Computed values

| Compound | Symmetry | System | Functional | Remark | Result |
|---|---|---|---|---|---|
| Sn<sub>5</sub>Ge<sub>4</sub>Pb<sub>3</sub> | P3m1 | - | LAK | doubtful: it includes the strain energy of another functional's geometry | E<sub>f</sub> 0.17 eV per atom |
| Bi<sub>2</sub>LaO<sub>4</sub>Br | P4/mmm | lattice fixed to that of YBi<sub>2</sub>O<sub>4</sub>Br | r²SCAN | - | ⟨d<sub>NN</sub>⟩ 2.401 Å; mean distance d<sub>avg</sub> of the 8 nearest atoms from the La site 2.469 Å |
| In<sub>6</sub>Ir | P4/mmm | - | WC | doubtful | density of states within about 0.2 eV of the Fermi energy 0.499 states/eV per atom |
| HgAg<sub>2</sub>GeSe<sub>2</sub>Te<sub>2</sub> | Fmm2 | -1.5% strain applied along the [100] axis | r²SCAN | - | total energy per atom referenced to zero strain 0.682 meV per atom; uniaxial stress σ (positive in tension) -0.500 GPa |
| RuSrBa<sub>2</sub>S<sub>6</sub> | R-3 | - | r²SCAN | not the ground state; doubtful | C<sub>11</sub> 72.75 GPa; C<sub>12</sub> 47.10 GPa; C<sub>13</sub> 36.23 GPa; C<sub>33</sub> 55.00 GPa; C<sub>44</sub> 11.04 GPa |
| Tl<sub>3</sub>AsSe<sub>3</sub> | R3m | - | PET-MAD-S 1.6 (machine-learned potential) | without LO-TO splitting | highest-frequency Γ mode without LO–TO splitting 237 cm^-1 |
| PbSr<sub>4</sub>Se<sub>5</sub> | I4/m | - | HISS | - | computed smallest direct gap 2.916 eV |
| SrRa<sub>4</sub>O<sub>5</sub> | I4/m | - | r²SCAN | - | computed band gap E<sub>g</sub> 2.42 eV |
| ScSrBa<sub>2</sub> | F-43m | - | HSE06 | - | lowest optical phonon frequency at Γ (imaginary shown as negative) 74.12 cm^-1 |
| In4Co4BiSb3 | P-43m | - | PBEsol | without LO-TO splitting | highest-frequency Γ mode without LO–TO splitting 200 cm^-1 |
| LaRbKSbSe<sub>4</sub> | P2/m | - | r²SCAN | doubtful | average electron effective mass 0.30 m_e |
| AuAgY<sub>2</sub>Ca<sub>2</sub>Te<sub>6</sub> | Amm2 | (001) plane strained biaxially by +2% | r²SCAN | without LO-TO splitting | highest-frequency Γ mode without LO–TO splitting 176 cm^-1 |